compound	symmetry	theory	Mo 4d orbital occupancy per atom	normalized first moment of the occupied Mo 4d projected density of states about E_F [eV]	Ir 5d orbital occupancy per atom	normalized first moment of the occupied Ir 5d projected density of states about E_F [eV]	Ga 4s orbital occupancy per atom	normalized first moment of the occupied Ga 4s projected density of states about E_F [eV]
GaIrMo	I4mm	r2SCAN meta-GGA	5.2	-3.20	7.9	-3.96	1.0	-8.17